When the reaction H2 → H* + H* (dissociative adsorption) on bare InAs(110) surface (1.57 nm² surface cell) is calculated with RPBE//r2SCAN+rVV10 (remark: r2SCAN+rVV10 missed its lab check on barriers), the E$_a$ (relative to the adsorbed state) is 1.55 eV, the E$_{TS}$ relative to separated reactants is 1.60 eV, the reverse barrier is 0.84 eV and the overall reaction barrier, maximum energy rise from any state to a subsequent state is 1.60 eV. We ran GGA-PBEsol on zinc replacing aluminum at the 60-degree (1/2)⟨110⟩ dislocation in aluminum in Fm$\bar{3}$m (b = 1/2⟨110⟩, ξ ∥ ⟨110⟩, (111) glide plane, defect repeated periodically every 8.5 Å along the line) (remark: the same calculation in r2SCAN missed its lab check) and found that its binding energy to the dislocation (positive = attractive) is 0.08 eV. When the second transition state in the aqueous cleavage of the Si-Si bond of Si(SiH3)(OH)2-SiH3 (a cluster model of silicon) by HF (2 further explicit waters, etchant at 1 mol/L, associative path; at this point: Si-Si breaks and 2 H transfers) is calculated with ωB97M-V/SMD//B3LYP-D4, the Si–Si(leaving group) Wiberg bond index is 0.10, the partial charge on the central Si from IAO population analysis is 1.54 e and the IAO atomic charge on the departing Si atom is -0.28 e. We ran r2SCAN on r2SCAN+rVV10 geometries on a surface Cl atom (bonded to O of the adsorbate; 0.6 Å above the adsorbate-free surface's top heavy atom) beside reacted O3 (turned into ClO3 (with Cl from the slab, on Si)) on α-cristobalite SiO2(101) with 4.9 Cl per nm² (coverage 0.61 per nm²) (remark: other products may be lower) and found that its Cl Bader charge (ground state) is 0.08 e.